DFT results

cobalt dichloride in Pa-3, cubic by DFT (PBE) -> crystallographic density Dx 3.89 g/cm³, formation energy ΔEcp relative to the most competing phases 179 meV atom⁻¹, cohesive energy Ec 3.06 eV/atom [measured: CoCl2 (R-3m): density = 3.367 g/cm³ (298 K), cohesive energy = 3.47 eV per atom]
TlIrCl6 in F-43m by r2SCAN meta-GGA -> crystallographic density Dx 4.46 g/cm³, formation energy ΔEcp relative to the most competing phases 81 meV atom⁻¹, cohesive energy Ec 2.84 eV/atom, DOS at the Fermi level 0.77 per eV per atom
Na2VSiO5 in P4/nmm, tetragonal by r²SCAN+U -> crystallographic density Dx 3.25 g/cm³, formation energy ΔEcp relative to the most competing phases -5 meV atom⁻¹
CdSbS2Br in C2/m, monoclinic by r²SCAN+rVV10 -> calculated E_gap 1.88 eV
Na3Co2O5 in C2 by r²SCAN+U -> site magnetic moment (max.) 0.80 μ_B, net magnetization 0.00 T, ferromagnetic stabilization energy relative to the lowest competing magnetic order -2 meV per magnetic atom
Pb2SnF6 in C2/m, monoclinic by DFT (PBE) -> crystallographic density Dx 6.29 g/cm³, formation energy ΔEcp relative to the most competing phases 15 meV atom⁻¹, cohesive energy Ec 4.10 eV/atom
Pr3Mg3CuAg2 in P-62m by DFT (PBE) -> atomic volume 25.0 A^3/atom
AgCrO(SO4) in C2/c, monoclinic by r²SCAN+U -> calculated E_gap 1.50 eV
xenotime-type lutetium arsenate by r²SCANh -> E_form -2.60 eV/atom
LiHgO in R-3m, rhombohedral by r2SCAN meta-GGA -> atomic volume 14.9 A^3/atom
EuHfIr2Pt4 in I4/mmm, tetragonal by r2SCAN meta-GGA -> crystallographic density Dx 18.84 g/cm³, formation energy ΔEcp relative to the most competing phases 230 meV atom⁻¹, cohesive energy Ec 6.38 eV/atom, DOS at the Fermi level 0.95 per eV per atom
GaIrS3 in Cmc2_1, orthorhombic by r²SCAN+rVV10 -> crystallographic density Dx 6.38 g/cm³, formation energy ΔEcp relative to the most competing phases 13 meV atom⁻¹, cohesive energy Ec 4.63 eV/atom
WSe4 in C2/c, monoclinic by HSE06 hybrid DFT -> calculated E_gap 0.00 eV
NaTl2RhF6 in Fm-3m, cubic by DFT (PBE) -> crystallographic density Dx 6.61 g/cm³, formation energy ΔEcp relative to the most competing phases -81 meV atom⁻¹, cohesive energy Ec 3.73 eV/atom [measured: density = 7 g/cm³ (elpasolite, powder)]
Cu5Fe3S6Cl2 in I-43m, cubic by r2SCAN meta-GGA -> crystallographic density Dx 4.24 g/cm³, formation energy ΔEcp relative to the most competing phases -10 meV atom⁻¹, cohesive energy Ec 3.93 eV/atom
MnFe(CN)6 in Fm-3m, cubic by r2SCAN meta-GGA -> crystallographic density Dx 1.84 g/cm³, formation energy ΔEcp relative to the most competing phases 323 meV atom⁻¹, cohesive energy Ec 5.67 eV/atom